Simulation summary

| Crystal | Symmetry | Case | Functional | Energy of substitution [eV] |
|---|---|---|---|---|
| Rh2Ga2Ge | P-3m1 | Si substituting for Ga, 1 in 12 | DFT (r2SCAN) | -0.04 |
| Ca<sub>2</sub>Pd | P31m | Ni<sub>Pd</sub> center (site 2 of 2), 1 of 9 replaced | hybrid DFT (HSE06) | 1.83 |